Simulation summary

According to MACE-MPA-0 (machine-learned potential), FePtNi14 intermetallic in Amm2, #38 has a shear modulus (Hill average) of 91.61 GPa, a Young's modulus (Hill average) of 240.2 GPa, a Poisson's ratio (Hill average) of 0.311, a longitudinal speed of sound in a polycrystal of 5.826 km/s, a transverse speed of sound in a polycrystal of 3.053 km/s and an elastic Debye temperature of 452.7 K.

At the SevenNet-0 (machine-learned potential) level, Hf5VC6 (hafnium vanadium carbide) in C2/m, #12 shows a volume of 12.1 Å³ per atom.

According to PBEsol, SrLa2Te2F4 in I4/mmm, #139 has a formation energy of -3.14 eV per atom.

According to r2SCAN, Zr3Ti2VCu2 intermetallic in C2, #5 has a volume of 17.5 Å³ per atom.

According to rVV10, Fe in Fm-3m, #225 (under +1.2% shear between [001] and [110]) has a net magnetic moment of 0.90 μB per atom. When unstrained Fe (bcc ferrite (α)) is measured, the saturation moment per atom is 2.22 μB.

According to r2SCAN, Hg3Cd5S7Se in P3m1 has a volume of 26.1 Å³ per atom.

According to PET-MAD-S 1.6 (machine-learned potential), Pb5SnS5Se in Pm, #6 has a formation energy of -0.66 eV per atom.

According to rev-vdW-DF2+SOC, U2Rh2In intermetallic in P4/mbm, #127 has a density of states within about 0.2 eV of the Fermi level of 2.130 states/eV per atom, a largest spin moment on one atom of 0.960 μB and a largest orbital moment on one atom, in size of 1.412 μB.

At the TM level, Fe2PtCu2Ni2 in C2/m shows a density of states within about 0.2 eV of the Fermi level of 0.791 states/eV per atom, a spin polarisation near the Fermi level of -58.43 % and a largest spin moment on one atom of 2.860 μB.

At the SevenNet-l3i5 (machine-learned potential) level, HfRuGe (hafnium ruthenium germanide) in Pnma, #62 (+1% (100) biaxial strain) shows a volume of 16.8 Å³ per atom.

According to HSE12, Pt2CoNiAl4 in P4mm has a density of states within about 0.2 eV of the Fermi level of 0.259 states/eV per atom.

According to r2SCANh, C4H6N6O3 in C2/c, #15 has a calculated smallest direct gap of 3.178 eV.

According to rVV10, C7H8O2Te in P-1, #2 has a volume of 10.6 Å³ per atom.

According to r2SCAN, ε-Ag3Sn in Pmmn, #59 has a formation energy of 0.01 eV per atom. Measurements on it find a formation enthalpy of -16.7 kJ/mol (ε, 298 K, nominal composition Ag0.744Sn0.256, tin solution calorimetry).

According to PBEsol, NaAg2GaCl6 (sodium silver gallium chloride) in R3, #146 (constrained to the NaAg2InCl6 lattice) has a bulk modulus of 26 GPa.

At the PET-MAD-S 1.6+D3(BJ) (machine-learned potential) level, Cs3KAg2Sb2 in Pm shows a formation energy of -0.48 eV per atom.

At the PET-OMAD-S (machine-learned potential) level, rutile IrO2 (under +1.12% shear between [100] and [001]) shows an energy relative to the unstrained cell of 0.482 meV/atom and a shear stress of 1.294 GPa.

At the HSE06 level, CaReF6 (calcium rhenium fluoride) in R-3m, #166 shows a volume of 12.9 Å³ per atom.

At the MACE-MPA-0 (machine-learned potential) level, Ta5Mn4Ni intermetallic in P4/mmm, #123 shows a volume of 14.3 Å³ per atom.

According to AM05, Fe2NiZnC (iron nickel zinc carbide) in P4/mmm, #123 (parallel spins) has a density of states within about 0.4 eV of the Fermi level of 0.843 states/eV per atom, a spin polarisation near the Fermi level of -40.85 % and a largest spin moment on one atom of 1.256 μB.

According to r2SCAN+D3(BJ), Li2BiSbS2Cl4 in Amm2, #38 has a density of 4.271 g/cm³, a mean distance to the nearest neighbour of 2.513 Å, a lattice constant a of 9.071 Å, a lattice constant b of 3.815 Å, a lattice constant c of 12.37 Å and a mean distance from the Li site to its 4 nearest neighbours of 2.464 Å.

At the PBEsol level, Y2MnNi4Sb3 (yttrium manganese nickel antimonide) in P-4m2, #115 shows a formation energy of -0.57 eV per atom.

According to GAM, FeAu intermetallic in R-3m, #166 has a volume of 16.0 Å³ per atom.

According to PBEsol, Hf6CuAuAl4 intermetallic in I4/mmm, #139 has a bulk modulus of 125 GPa.